DFT results

r²SCAN on r²SCAN+rVV10 geometries gives a polar o-phase (Pca21) HfO$_{2}$ (100) film with 6 layers of metal ions and vacuum on both sides (polar axis [001], bare (1×2) slab, 1 Ba on Hf sites and 1 oxygen vacancy per 51 Å², dopants in the 2nd cation layer) (remark: not checked against measurements; includes a lasting rearrangement of the host) a Ba incorporation energy per Ba (rock-salt BaO in, monoclinic HfO$_{2}$ out) of 1.028 eV per Ba and a ΔE$_{vac}$(doped) − ΔE$_{vac}$(undoped) with ΔE$_{vac}$ taken as dopant-side face minus far face of -0.10 eV.